Compound, Space group, System, Theory, Remark, Result
cubic Y2O3, Ia-3, "Si on Y's site, on the Y site with 6 O neighbours at a mean 2.28 Å, net spin 1 μB at charge 0 and 0 μB at charge -1, in a metastable form at charge -1", DFT (r2SCAN), one charge is never the lowest (negative U); a lower electronic state was found; one charge would lose its carrier to a band; such energies were too low in their lab check, vertical absorption energy for exciting an electron from the defect at charge -1 to the conduction band 0.63 eV
reaction Ni(EtCp)* → Ni* + (EtCp)* on Al-terminated NiAl(100), -, -, rev-vdW-DF2, -, "dTS(Ni-C), breaking bond 3.15 Å; magnitude of the TS imaginary frequency with the slab atoms held fixed 75 1/cm; net Bader charge of the adsorbate at the transition state -3.12 e; ΔE_ZPE‡ for the forward reaction -0.09 eV"
aluminum nitride (AlN), -, "tantalum incorporated on the aluminum sublattice (TaAl), charge state 0, S = 1, approximately C_3v symmetry", DD-PBE0 on HSE06 geometries, -, total aluminum spin population 0.27 electrons; total nitrogen spin population 0.45 electrons; total tantalum spin population 1.29 electrons
amorphous In-Zn oxide (In:Zn = 5:1), -, "random O atom, defect-free", r2SCAN with a full core hole, such values missed their lab check; a learned potential made the glass, "O K-edge absorption onset averaged over the 16 sites bonded to 3 In and 1 Zn (0.25 Mb threshold, 1 eV broadening, calibrated to the measured ZnO peak) 531.62 eV; O K-edge XAS onset energy averaged over the 18 sites coordinated by 4 In (at a cross section of 0.25 Mb, broadened by 1 eV, aligned to the experimental ZnO peak) 531.59 eV; O K-edge NEXAFS centroid position (528 to 548 eV, broadened by 1 eV, energy axis calibrated on the experimental ZnO peak, mean of 56 absorbing sites) 538.27 eV; spectral centre of mass of the O K-edge absorption (528 to 548 eV, 1 eV smearing, calibrated using the measured peak of ZnO, minimum among 56 sites) 537.80 eV; O K-edge absorption centroid (528–548 eV, 1 eV broadening, calibrated to the measured ZnO peak, maximum over 56 sites) 538.81 eV; 1σ scatter in the centre of gravity of the oxygen K-edge absorption among 56 sites 0.25 eV"
vapor-phase oxidative addition (OA) step Ru(CO)3 + GeH4 → RuH(GeH3)(CO)3, -, -, ωB97X-D3(BJ), -, Hirshfeld charge of Ru in the first reactant 0.20 e; r(Ge-H) for the reacting bond of reactant 2 1.53 Å; MBO(Ge–H) for the reacting bond in the second reactant 0.96; Hirshfeld charge at the Ge center of the second reactant 0.24 e
"near-interfacial V_O defect with one N atom added, a-SiO2 on a-InGaZnO4", -, 0.8 Å from interface 1 on the amorphous InGaZnO4 side, hybrid DFT (HSE06), one site in one model; this method missed its lab check, "one third of the trace of the 14N hyperfine tensor A, atom with the most spin, charge state +4 56.9 MHz"
amorphous In-Ga-Zn-O (In:Ga:Zn = 2:1:3), -, "Ga atom (bonded to 5 O; 2.91 Å from the defect) at an O vacancy (charge 0; the missing O was bonded to 2 In and 1 Zn; nearest metals Zn at 1.3 Å, In at 2.1 Å, In at 2.2 Å, Ga at 2.9 Å and Ga at 3.0 Å)", LAK on r2SCAN geometries, such values missed their lab check; a learned potential made the glass, nuclear quadrupole coupling constant C_Q of ⁷¹Ga 9.5 MHz
Al3GaP4, No. 215, "calcium incorporated on the aluminum sublattice (CaAl), ordered alloy", DD-RSH-CAM, a lower state may be missing; a charge may not be stable; a further charge may be stable; this method missed its lab check, upper limit of the stable charge-state range 1 e